Computed values

r²SCAN run on MgCd3O4 (space group Cmmm), neutral Cd vacancy (site 1 of 2), 32-atom cell, from the pure elements finished: E_f = 3.7 eV
LDA run on VIr7 (space group Fm-3m, cubic), neutral vacant vanadium site (Va_V), 32-site supercell, μ_Ir at the Ir-rich limit (remark: doubtful: it includes the strain energy of another functional's geometry) finished: E_f = 2.2 eV
rVV10 run on InBi4Te7 (space group P-3m1, trigonal), neutral vacant Bi site (Va_Bi) (site 1 of 2), 36-atom supercell, elemental reference states finished: E_f = 1.2 eV
PET-OMat-S (machine-learned potential) run on YSc3Zn8 (space group P3m1), neutral Zn vacancy (site 2 of 4), 36-atom cell, from the pure elements finished: E_f = 1.6 eV
r2SCAN+rVV10 run on FeCo6Ge (space group P-6m2, hexagonal), neutral H in an interstitial position (H_i), 24-atom supercell, elemental reference states (remark: doubtful: it includes the strain energy of another functional's geometry) finished: E_f = -0.1 eV
HSE06 run on Ti2Pd2InSb (space group Fdd2, orthorhombic), neutral native Pd interstitial (Pd_i), 24-atom supercell, elemental reference states (remark: doubtful: it includes the strain energy of another functional's geometry) finished: E_f = -0.4 eV
PBEsol run on CsKCdSn (space group Amm2), neutral K interstitial, 32-atom cell, from the pure elements finished: E_f = 0.7 eV
PET-OMat-S (machine-learned potential) run on BaAl2Sn2 (space group I4/mmm), neutral Sn-on-Al antisite, 25-atom cell, from the pure elements finished: E_f = 0.3 eV
PBEsol run on CoZnO2 (space group Pc, monoclinic), neutral Zn on the Co site (Zn_Co), 32-atom supercell, elemental reference states finished: E_f = -1.6 eV
HSE06 run on Nb5SnGe2 (space group Fmmm), neutral Ge vacancy (site 1 of 2), 32-atom cell, from the pure elements (remark: doubtful: it includes the strain energy of another functional's geometry) finished: E_f = 3.1 eV
HSE06 run on Co5NiAg2 (space group Cm, monoclinic), neutral vacant Co site (Va_Co) (site 1 of 5), 24-atom supercell, elemental reference states (remark: doubtful: it includes the strain energy of another functional's geometry) finished: E_f = 0.3 eV
PET-OMat-S (machine-learned potential) run on V2WSi6 (space group C222), neutral W vacancy, 36-atom cell, from the pure elements finished: E_f = 3.0 eV
optB86b-vdW run on CaNi2Ga (space group P63/mmc), neutral Ni-on-Ga antisite, 32-atom cell, from the pure elements (remark: doubtful: it includes the strain energy of another functional's geometry) finished: E_f = 1.2 eV
r2SCAN+SOC run on Ti5NbCN5 (space group P3m1, trigonal), neutral vacant C site (Va_C), 48-atom supercell, elemental reference states (remark: doubtful: it includes the strain energy of another functional's geometry) finished: E_f = 1.4 eV
r2SCAN+SOC run on BaZn2GeSi (space group I4mm, tetragonal), neutral vacant Ge site (Va_Ge), 25-atom supercell, elemental reference states finished: E_f = 1.8 eV
HSE06 run on NiGaAlO4 (space group Imma), neutral O vacancy (next to 1 Al, 1 Ga and 2 Ni), 28-atom cell, from the pure elements (remark: not the ground state; doubtful: it includes the strain energy of another functional's geometry) finished: E_f = 4.8 eV
PET-OMat-S (machine-learned potential) run on Ba2Sr3Ga5Sn (space group P-6m2), neutral H interstitial, 33-atom cell, from the pure elements finished: E_f = 0.1 eV
r2SCAN+D3(BJ) run on Ag12In6Sn (space group R-3, rhombohedral), neutral vacant In site (Va_In), 38-atom supercell, elemental reference states finished: E_f = 0.2 eV
LDA run on InGa3Se4, neutral Ga vacancy (site 1 of 3) in a sheet, 32-atom cell, from the pure elements (remark: doubtful: it includes the strain energy of another functional's geometry) finished: E_f = 1.8 eV
r2SCAN+D3(BJ) run on Hf8C4N3 (space group C2/m), neutral Hf vacancy (next to 2 C and 3 N), 30-atom cell, from the pure elements finished: E_f = 4.6 eV
PET-OMat-S (machine-learned potential) run on GdAl3C3 (space group P63/mmc), neutral C-on-Al antisite (3-fold site), 42-atom cell, from the pure elements finished: E_f = 4.4 eV
OFR2 run on Mg2Ir5B2As (space group P4/mbm, tetragonal), neutral Mg on the Ir site (Mg_Ir) (14-fold site), 40-atom supercell, elemental reference states (remark: doubtful: it includes the strain energy of another functional's geometry) finished: E_f = 0.7 eV
PET-OMat-S (machine-learned potential) run on ordered W0.5Mo0.5Ge0.5Si1.5 (space group P4/mmm, tetragonal), neutral vacant Ge site (Va_Ge), 48-atom supercell, elemental reference states finished: E_f = 1.6 eV
PBEsol run on TiTa2VC3 (space group R3m, rhombohedral), neutral vanadium on the Ta site (site 2 of 2), 28-atom supercell, elemental reference states finished: E_f = 0.5 eV